Relaxed structures from a DFT study of atomic C adsorbed on Al/Cu-terminated η2-CuAl(001) (axes b < c < a)

They can include metastable forms and reference structures, such as a clean host or a free molecule. Learned potentials proposed many of the starting structures, and made any amorphous part.

A slab (Al60CCu55), relaxed in rev-vdW-DF2 with the first 80 atoms held:
116
Lattice="11.861 0 0 -5.7262 10.3872 0 0 0 25" pbc="T T F"
Al 3.222 1.439 6
Cu 5.719 1.651 6.026
Al -0.295 3.516 6
Cu 2.202 3.728 6.026
Al 8.048 5.594 6
Cu -1.315 5.806 6.026
Al 4.531 7.671 6
Cu 7.028 7.883 6.026
Al 1.013 9.749 6
Cu 3.511 9.961 6.026
Al 8.217 1.863 6.053
Al 4.699 3.94 6.053
Al 1.182 6.018 6.053
Al -2.335 8.095 6.053
Al 6.008 10.173 6.053
Cu 1.074 1.818 7.314
Cu 9.417 3.895 7.314
Cu 5.9 5.973 7.314
Cu 2.382 8.05 7.314
Cu -1.135 10.128 7.314
Cu 10.333 1.429 7.399
Cu 6.815 3.507 7.399
Cu 3.298 5.584 7.399
Cu -0.219 7.662 7.399
Cu -3.737 9.739 7.399
Al 5.745 1.694 8.638
Al 2.228 3.772 8.638
Al -1.29 5.849 8.638
Al 7.054 7.926 8.638
Al 3.536 10.004 8.638
Al 2.954 0.985 8.86
Al -0.563 3.063 8.86
Al 7.78 5.14 8.86
Al 4.263 7.217 8.86
Al 0.745 9.295 8.86
Al 0.163 0.276 9.083
Al 8.507 2.353 9.083
Al 4.989 4.431 9.083
Al 1.472 6.508 9.083
Al -2.046 8.586 9.083
Cu 7.436 0.541 10.321
Cu 3.919 2.618 10.321
Cu 0.401 4.696 10.321
Cu -3.116 6.773 10.321
Cu 5.227 8.851 10.321
Cu 4.834 0.152 10.406
Cu 1.317 2.229 10.406
Cu -2.201 4.307 10.406
Cu 6.143 6.384 10.406
Cu 2.625 8.462 10.406
Al 9.552 0.107 11.668
Cu 0.189 0.319 11.694
Al 2.686 0.531 11.72
Al 6.035 2.185 11.668
Cu 8.532 2.397 11.694
Al -0.832 2.608 11.72
Al 2.517 4.262 11.668
Cu 5.015 4.474 11.694
Al 7.512 4.686 11.72
Al -1 6.34 11.668
Cu 1.497 6.551 11.694
Al 3.995 6.763 11.72
Al -4.518 8.417 11.668
Cu -2.02 8.629 11.694
Al 0.477 8.841 11.72
Cu 7.404 0.486 12.982
Cu 3.886 2.564 12.982
Cu 0.369 4.641 12.982
Cu -3.148 6.718 12.982
Cu 5.195 8.796 12.982
Cu 4.802 0.097 13.067
Cu 1.284 2.175 13.067
Cu -2.233 4.252 13.067
Cu 6.111 6.33 13.067
Cu 2.593 8.407 13.067
Al 0.214 0.362 14.305
Al 8.557 2.44 14.305
Al 5.04 4.517 14.305
Al 1.523 6.595 14.305
Al -1.995 8.672 14.305
Al 5.779 1.774 14.528
Al 2.298 3.834 14.524
Al 7.074 8.018 14.524
Al 3.59 10.072 14.529
Al -1.309 5.816 14.584
Al -0.511 3.064 14.748
Al 7.756 5.186 14.747
Al 2.983 1.016 14.773
Al 4.276 7.258 14.773
Al 0.796 9.382 14.75
Cu -0.291 7.54 15.793
Cu 0.633 5.071 16.024
Cu -2.9 7.157 16.024
Cu 10.241 1.295 16.093
Cu 6.743 3.361 16.093
Cu 7.668 0.933 16.189
Cu 4.172 3.037 16.202
Cu 3.155 5.45 16.151
Cu 5.472 9.275 16.202
Cu -3.785 9.549 16.151
Al 0.58 1.009 17.115
Al 5.43 5.15 17.115
Al 8.926 3.064 17.164
Cu 3.06 1.054 17.297
Al 5.483 1.236 17.285
Cu -0.511 3.324 17.273
Al 1.982 3.376 17.304
Cu 7.984 5.312 17.273
Cu 4.272 7.343 17.297
Al 6.826 7.52 17.304
Cu 0.799 9.387 17.326
Al 3.262 9.553 17.285
Al 1.657 7.055 17.462
Al -1.656 9.011 17.462
Al -1.262 5.897 17.575
C -0.232 7.64 17.952

A slab (Al60CCu55), relaxed in rev-vdW-DF2 with the first 80 atoms held:
116
Lattice="11.861 0 0 -5.7262 10.3872 0 0 0 25" pbc="T T F"
Al 3.222 1.439 6
Cu 5.719 1.651 6.026
Al -0.295 3.516 6
Cu 2.202 3.728 6.026
Al 8.048 5.594 6
Cu -1.315 5.806 6.026
Al 4.531 7.671 6
Cu 7.028 7.883 6.026
Al 1.013 9.749 6
Cu 3.511 9.961 6.026
Al 8.217 1.863 6.053
Al 4.699 3.94 6.053
Al 1.182 6.018 6.053
Al -2.335 8.095 6.053
Al 6.008 10.173 6.053
Cu 1.074 1.818 7.314
Cu 9.417 3.895 7.314
Cu 5.9 5.973 7.314
Cu 2.382 8.05 7.314
Cu -1.135 10.128 7.314
Cu 10.333 1.429 7.399
Cu 6.815 3.507 7.399
Cu 3.298 5.584 7.399
Cu -0.219 7.662 7.399
Cu -3.737 9.739 7.399
Al 5.745 1.694 8.638
Al 2.228 3.772 8.638
Al -1.29 5.849 8.638
Al 7.054 7.926 8.638
Al 3.536 10.004 8.638
Al 2.954 0.985 8.86
Al -0.563 3.063 8.86
Al 7.78 5.14 8.86
Al 4.263 7.217 8.86
Al 0.745 9.295 8.86
Al 0.163 0.276 9.083
Al 8.507 2.353 9.083
Al 4.989 4.431 9.083
Al 1.472 6.508 9.083
Al -2.046 8.586 9.083
Cu 7.436 0.541 10.321
Cu 3.919 2.618 10.321
Cu 0.401 4.696 10.321
Cu -3.116 6.773 10.321
Cu 5.227 8.851 10.321
Cu 4.834 0.152 10.406
Cu 1.317 2.229 10.406
Cu -2.201 4.307 10.406
Cu 6.143 6.384 10.406
Cu 2.625 8.462 10.406
Al 9.552 0.107 11.668
Cu 0.189 0.319 11.694
Al 2.686 0.531 11.72
Al 6.035 2.185 11.668
Cu 8.532 2.397 11.694
Al -0.832 2.608 11.72
Al 2.517 4.262 11.668
Cu 5.015 4.474 11.694
Al 7.512 4.686 11.72
Al -1 6.34 11.668
Cu 1.497 6.551 11.694
Al 3.995 6.763 11.72
Al -4.518 8.417 11.668
Cu -2.02 8.629 11.694
Al 0.477 8.841 11.72
Cu 7.404 0.486 12.982
Cu 3.886 2.564 12.982
Cu 0.369 4.641 12.982
Cu -3.148 6.718 12.982
Cu 5.195 8.796 12.982
Cu 4.802 0.097 13.067
Cu 1.284 2.175 13.067
Cu -2.233 4.252 13.067
Cu 6.111 6.33 13.067
Cu 2.593 8.407 13.067
Al 0.214 0.362 14.305
Al 8.557 2.44 14.305
Al 5.04 4.517 14.305
Al 1.523 6.595 14.305
Al -1.995 8.672 14.305
Al 5.783 1.748 14.522
Al 2.256 3.832 14.522
Al -1.229 5.915 14.518
Al 3.564 10.09 14.517
Al 7.077 7.966 14.553
Al 2.982 1.032 14.757
Al -0.54 3.109 14.753
Al 7.827 5.184 14.784
Al 4.279 7.28 14.784
Al 0.775 9.338 14.753
Cu 6.711 3.356 16.039
Cu 3.216 5.42 16.039
Cu 10.232 1.301 16.085
Cu 4.143 2.999 16.149
Cu -2.857 7.201 16.12
Cu -0.284 7.511 16.085
Cu 5.476 9.285 16.12
Cu -3.816 9.605 16.09
Cu 7.698 0.961 16.181
Cu 0.641 5.128 16.181
Al 0.556 0.998 17.14
Al 8.87 3.114 17.132
Al 1.962 7.194 17.132
Al -1.603 9.279 17.14
Cu 3.034 1.122 17.275
Al 5.53 1.292 17.316
Cu -0.52 3.237 17.264
Al 1.979 3.389 17.316
Cu 7.709 5.364 17.306
Al -1.589 5.479 17.316
Cu 4.492 7.264 17.305
Cu 0.877 9.417 17.264
Al 3.356 9.564 17.316
Al 5.204 4.796 17.424
Al 6.994 7.827 17.48
C 6.092 6.299 18.154
